Simulation summary

[r2SCAN meta-GGA] MgAg₂O₄ (I4₁/amd): elastic shear modulus = 28 GPa, Young's modulus = 75 GPa
[r²SCAN+rVV10] In₃AuAg₂O₆ (C2/m): elastic shear modulus = 33 GPa, Young's modulus = 91 GPa
[r2SCAN meta-GGA] TaTlF₆ (Pa3̄): mass density = 5.88 g/cm^3, energy relative to competing phases = 32 meV per atom, cohesive energy per atom = 5.09 eV per atom
[HSE06 hybrid DFT] Na₂B₇C₂N₄H₃ (Pm): theoretical E_gap = 2.67 eV
[HSE06 hybrid DFT] Cu₂Bi₂Pb₂O₄TeSe (P4/nmm): theoretical E_gap = 0.27 eV
[r2SCAN meta-GGA] TiAl12 (R-3): total magnetic moment per atom = 0.00 μB/atom
[the study of a defect in HSE06 (with r²SCAN+rVV10's lattice and size correction)] CdCu₂SiS₄ (I4̄2m), missing S atom: HSE06 defect acceptor level above the VBM = 2.18 eV, energy distance from the anion vacancy's deepest charge transition level to the closer band edge with the HSE06 hybrid functional = 0.20 eV, EC − ED (HSE06) = 2.19 eV
[r2SCAN meta-GGA] RuTeSe (Pmn2₁): mass density = 8.21 g/cm^3, energy relative to competing phases = 24 meV per atom, cohesive energy per atom = 4.14 eV per atom
[r²SCAN+rVV10] Cd₆GeTe₈ (F4̄3m), (110) surface plane: surface energy γ = 0.24 J/m2
[r2SCAN meta-GGA] Au₁₇Ag₉Gd (Cm): bulk modulus K = 128 GPa
[HSE06 hybrid DFT] Li₆TeS₂ (P3̄1m): volume per atom = 21.1 Å³/atom
[HSE06 hybrid DFT] Er₂SrTe₄ (P2/m) (remark: 4f levels left out): theoretical minimum direct band gap = 1.27 eV, bandgap calculated with spin–orbit coupling (SOC) = 0.99 eV
[r2SCAN meta-GGA] orthorhombic MgGeN2 (Pna21): volume per atom = 11.7 Å³/atom
[r2SCAN meta-GGA] Ta3Ru2P2 (P4/mmm): volume per atom = 15.9 Å³/atom
[r²SCAN+rVV10] Bi₂Sr₅Te₂ (P2₁/c): volume per atom = 37.3 Å³/atom
[RPBE] NaLuPt6Ag2B2 (P6/mmm), (0001) surface, slab: large: ΔE_H (RPBE) = -0.22 eV, ΔE_S (RPBE) = -0.95 eV, ΔE_H* − ΔE_S* (RPBE) = 0.73 eV
[r2SCAN meta-GGA] Y2HfMo2Ge4 (P21/c): volume per atom = 18.5 Å³/atom
[r2SCAN meta-GGA] Be₄Ni₅Si₂ (Immm), (112) surface plane, spin-unpolarized: E_vac − EF = 4.72 eV
[DFT (PBEsol)] ReNaN₂F (P4/mmm): elastic shear modulus = 87 GPa, Young's modulus = 225 GPa
[HSEsol] chalcopyrite copper gallium telluride: theoretical E_gap = 1.40 eV [lab value: band gap 1.24 eV (300 K, p-type)]
[r2SCAN meta-GGA] Ti3Cu2Ga (Fd-3m): mass density = 6.32 g/cm^3, energy relative to competing phases = 71 meV per atom, cohesive energy per atom = 4.34 eV per atom, total DOS at the Fermi energy = 0.81 per eV per atom
[G0W0@r²SCAN (with r²SCAN's spin-orbit coupling added)] Hg2CdZnS4 (I-42m): theoretical smallest direct gap from G0W0 with spin-orbit coupling = 1.40 eV, theoretical ΔEg (direct minus fundamental, SOC-corrected G0W0) = 0.00 eV
[r2SCAN meta-GGA] Bi₁₄Au₁₄Ba₁₃ (P3̄m1): mass density = 9.19 g/cm^3, energy relative to competing phases = 19 meV per atom, cohesive energy per atom = 3.46 eV per atom, total DOS at the Fermi energy = 0.13 per eV per atom
[r2SCAN meta-GGA] Nd7ThRu8O24 (Pmm2): volume per atom = 12.0 Å³/atom